Relaxed structures from a DFT study of dicobalt hexacarbonyl tert-butylacetylene adsorbed on β-Si3N4(0001) with 6.0 F and 6.0 NH per nm²

They can include metastable forms and reference structures, such as a clean host or a free molecule. Learned potentials proposed many of the starting structures, and made any amorphous part.

A slab (C12Co2F9H37N60O6Si45), relaxed in r2SCAN+rVV10 with the first 60 atoms held:
171
Lattice="13.1581 0 0 -6.5791 11.3953 0 0 0 32" pbc="T T F"
H 10.907 0.976 5
H 6.859 1.361 5
H 1.971 1.461 5
H 4.328 4.775 5
H 0.28 5.159 5
H 8.55 5.26 5
H -2.251 8.573 5
H 6.859 8.957 5
H 1.971 9.058 5
H 4.546 1.866 5.36
H -0.657 2.727 5.36
H 9.268 3.005 5.359
H -2.033 5.664 5.36
H 5.922 6.525 5.36
H 2.689 6.803 5.359
H 4.546 9.463 5.36
H -0.657 10.323 5.36
H -3.89 10.602 5.359
N 8.772 0 6.197
Si 10.487 0.212 6.197
Si 7.731 1.379 6.197
Si 1.52 2.207 6.197
N -0.203 2.392 6.197
N 4.609 2.426 6.197
N 8.752 2.779 6.197
N 2.193 3.798 6.197
Si 3.908 4.011 6.197
Si 1.152 5.177 6.197
Si 8.099 6.006 6.197
N -1.97 6.225 6.197
N 6.376 6.191 6.197
N 2.173 6.577 6.197
N -4.386 7.597 6.197
Si -2.672 7.809 6.197
Si 7.731 8.975 6.197
Si 1.52 9.804 6.197
N -0.203 9.989 6.197
N 4.609 10.023 6.197
N -4.406 10.375 6.197
N 4.386 0 7.649
N 10.985 1.02 7.649
N 1.97 1.372 7.649
N 6.782 1.406 7.649
Si 5.059 1.591 7.649
Si -1.152 2.42 7.649
Si 9.251 3.586 7.649
N -2.193 3.799 7.649
N 4.406 4.818 7.649
N 0.203 5.205 7.649
N 8.549 5.171 7.649
Si -1.52 5.389 7.649
Si 5.427 6.218 7.649
Si 2.672 7.384 7.649
N 4.386 7.597 7.649
N -2.173 8.617 7.649
N 1.97 8.969 7.649
N 6.782 9.003 7.649
Si 5.059 9.188 7.649
Si -1.152 10.017 7.649
Si -3.908 11.183 7.649
N 8.772 0.002 9.104
Si 10.489 0.204 9.093
Si 7.738 1.387 9.094
Si 1.509 2.21 9.094
N -0.219 2.39 9.105
N 4.621 2.414 9.106
N 8.755 2.796 9.105
N 2.192 3.798 9.106
Si 3.909 3.999 9.094
Si 1.159 5.184 9.092
Si 8.087 6.009 9.093
N -1.958 6.214 9.103
N 6.359 6.184 9.105
N 2.177 6.592 9.102
N 8.77 7.596 9.102
Si -2.671 7.797 9.085
Si 7.738 8.984 9.094
Si 1.51 9.81 9.089
N -0.218 9.985 9.102
N 4.62 10.013 9.104
N -4.403 10.392 9.106
N 10.95 1.032 10.536
N 1.992 1.398 10.54
N 6.793 1.375 10.54
N 4.371 4.822 10.54
N 0.214 5.177 10.539
N 8.57 5.198 10.538
N -2.207 8.623 10.523
N 1.996 8.995 10.53
N 6.792 8.971 10.537
Si 5.076 1.587 10.575
Si -1.163 2.41 10.572
Si 9.243 3.604 10.572
Si -1.503 5.392 10.572
Si 5.414 6.202 10.572
Si 2.666 7.402 10.566
Si 5.076 9.187 10.571
Si -1.161 10.001 10.569
Si -3.916 11.198 10.576
N -2.194 3.804 10.675
N 4.386 7.596 10.673
N -2.192 11.393 10.676
N -0.144 2.363 11.947
N 8.689 2.749 11.95
N 6.431 6.147 11.949
N -1.968 6.307 11.949
N 2.109 6.545 11.942
N -0.135 9.942 11.943
N 4.611 10.099 11.945
Si 10.467 0.234 11.983
Si 7.73 1.356 11.984
Si 1.542 2.217 11.986
N 4.609 2.492 11.954
Si 3.887 4.022 11.986
Si 1.152 5.149 11.98
Si 8.116 6.015 11.982
Si -2.71 7.831 11.959
Si 7.721 8.952 11.986
Si 1.554 9.819 11.973
N -4.472 10.341 11.952
N 8.774 0.004 12.129
N 2.193 3.798 12.136
N 8.762 7.596 12.129
H 4.595 1.95 12.81
H -0.613 2.595 12.815
H 9.138 3.027 12.815
H -2.025 5.753 12.797
H 5.967 6.4 12.812
H 2.598 6.799 12.792
H 4.65 9.582 12.815
H -0.595 10.24 12.796
H -4.011 10.608 12.815
F -2.264 8.721 13.2
F 2.068 8.994 13.239
F 10.926 1.075 13.255
F 6.778 1.324 13.263
F 2.037 1.401 13.26
F 4.338 4.872 13.259
F 0.202 5.143 13.263
F 8.622 5.205 13.258
F 6.752 8.916 13.251
H -0.108 7.761 14.027
O -2.045 11.238 14.676
H 2.568 6.741 14.964
C -0.205 7.918 15.089
O -2.106 4.872 15.18
C -1.363 10.558 15.298
O -4.089 8.754 15.573
O 2.226 10.871 15.638
C -1.899 5.881 15.681
H 0.967 5.034 15.882
C -3.116 8.239 15.88
H 2.994 8.192 15.883
C 1.253 10.311 15.856
C 2.755 7.131 15.965
Co -0.26 9.501 16.213
C 0.363 7.624 16.264
H 3.622 6.613 16.38
Co -1.595 7.455 16.373
C 1.211 5.395 16.883
C 1.531 6.898 16.863
H 2.081 4.844 17.246
H 0.369 5.184 17.544
C -0.43 9.916 17.935
C -1.754 7.168 18.13
C 1.825 7.384 18.281
H 2.103 8.44 18.279
H 2.652 6.814 18.707
H 0.957 7.259 18.93
O -0.553 10.162 19.044
O -1.849 6.947 19.247

A slab (C12Co2F9H37N60O6Si45), relaxed in r2SCAN+rVV10 with the first 60 atoms held:
171
Lattice="13.1581 0 0 -6.5791 11.3953 0 0 0 32" pbc="T T F"
H 10.907 0.976 5
H 6.859 1.361 5
H 1.971 1.461 5
H 4.328 4.775 5
H 0.28 5.159 5
H 8.55 5.26 5
H -2.251 8.573 5
H 6.859 8.957 5
H 1.971 9.058 5
H 4.546 1.866 5.36
H -0.657 2.727 5.36
H 9.268 3.005 5.359
H -2.033 5.664 5.36
H 5.922 6.525 5.36
H 2.689 6.803 5.359
H 4.546 9.463 5.36
H -0.657 10.323 5.36
H -3.89 10.602 5.359
N 8.772 0 6.197
Si 10.487 0.212 6.197
Si 7.731 1.379 6.197
Si 1.52 2.207 6.197
N -0.203 2.392 6.197
N 4.609 2.426 6.197
N 8.752 2.779 6.197
N 2.193 3.798 6.197
Si 3.908 4.011 6.197
Si 1.152 5.177 6.197
Si 8.099 6.006 6.197
N -1.97 6.225 6.197
N 6.376 6.191 6.197
N 2.173 6.577 6.197
N -4.386 7.597 6.197
Si -2.672 7.809 6.197
Si 7.731 8.975 6.197
Si 1.52 9.804 6.197
N -0.203 9.989 6.197
N 4.609 10.023 6.197
N -4.406 10.375 6.197
N 4.386 0 7.649
N 10.985 1.02 7.649
N 1.97 1.372 7.649
N 6.782 1.406 7.649
Si 5.059 1.591 7.649
Si -1.152 2.42 7.649
Si 9.251 3.586 7.649
N -2.193 3.799 7.649
N 4.406 4.818 7.649
N 0.203 5.205 7.649
N 8.549 5.171 7.649
Si -1.52 5.389 7.649
Si 5.427 6.218 7.649
Si 2.672 7.384 7.649
N 4.386 7.597 7.649
N -2.173 8.617 7.649
N 1.97 8.969 7.649
N 6.782 9.003 7.649
Si 5.059 9.188 7.649
Si -1.152 10.017 7.649
Si -3.908 11.183 7.649
N 8.773 -0.001 9.104
Si 10.49 0.202 9.094
Si 7.74 1.384 9.089
Si 1.508 2.211 9.094
N -0.22 2.387 9.106
N 4.62 2.416 9.103
N 8.756 2.793 9.102
N 2.192 3.799 9.105
Si 3.909 4.001 9.092
Si 1.158 5.185 9.094
Si 8.088 6.012 9.086
N -1.958 6.213 9.106
N 6.36 6.186 9.103
N 2.178 6.592 9.105
N -4.386 7.598 9.103
Si -2.668 7.799 9.094
Si 7.739 8.984 9.093
Si 1.511 9.807 9.094
N -0.218 9.984 9.105
N 4.623 10.012 9.106
N -4.403 10.393 9.105
N 10.951 1.026 10.54
N 1.991 1.4 10.54
N 6.793 1.371 10.531
N 4.374 4.824 10.537
N 0.213 5.172 10.539
N 8.57 5.196 10.525
N -2.207 8.624 10.538
N 1.997 8.994 10.537
N 6.795 8.972 10.539
Si 5.077 1.588 10.566
Si -1.164 2.407 10.575
Si 9.241 3.601 10.57
Si -1.504 5.388 10.576
Si 5.42 6.203 10.572
Si 2.668 7.399 10.573
Si 5.078 9.186 10.573
Si -1.161 10.002 10.572
Si -3.915 11.202 10.572
N 4.386 0.001 10.673
N 10.962 3.798 10.676
N 4.39 7.595 10.675
N 4.616 2.5 11.942
N 8.678 2.743 11.945
N 6.443 6.148 11.949
N 2.116 6.54 11.948
N -0.139 9.95 11.945
N -4.471 10.349 11.949
Si 10.467 0.225 11.986
Si 7.727 1.342 11.974
Si 1.54 2.219 11.985
N -0.147 2.357 11.953
Si 3.881 4.025 11.977
Si 1.147 5.152 11.986
Si 8.134 6.027 11.962
N -1.968 6.298 11.951
Si -2.689 7.829 11.986
Si 7.73 8.955 11.983
Si 1.547 9.81 11.985
N 4.614 10.092 11.951
N 2.191 3.798 12.135
N -4.384 7.604 12.129
N 2.195 11.392 12.133
H 4.608 1.957 12.797
H -0.61 2.63 12.812
H 9.171 2.989 12.796
H -1.968 5.765 12.815
H 5.991 6.476 12.795
H 2.554 6.828 12.815
H 4.627 9.562 12.815
H -0.606 10.177 12.815
H -4.02 10.624 12.813
F 6.753 1.31 13.239
F 8.674 5.194 13.206
F 10.915 1.068 13.262
F 2.049 1.403 13.259
F 4.347 4.855 13.259
F 0.193 5.13 13.259
F -2.235 8.683 13.252
F 6.776 8.922 13.259
F 2.047 8.991 13.255
H 6.691 3.831 14.003
O 10.631 3.746 14.786
H 4.398 2.021 14.908
C 6.828 3.851 15.072
O 5.12 7.039 15.101
C 9.68 3.523 15.384
C 5.879 6.353 15.618
O -3.689 6.81 15.605
O 8.141 0.276 15.741
H 3.712 4.282 15.746
H 5.445 0.956 15.863
C 8.136 1.403 15.937
C 4.636 1.685 15.919
C 8.528 6.225 15.884
C 6.244 3.524 16.23
H 3.752 1.189 16.326
Co 8.18 3.124 16.261
Co 7.073 5.307 16.345
C 5.013 2.885 16.801
C 3.865 3.906 16.76
H 2.942 3.429 17.094
H 4.071 4.752 17.417
C 8.562 3.094 17.999
C 6.848 5.612 18.09
C 5.237 2.42 18.239
H 6.004 1.645 18.284
H 4.311 2.009 18.646
H 5.549 3.248 18.878
O 8.791 3.096 19.118
O 6.666 5.82 19.199
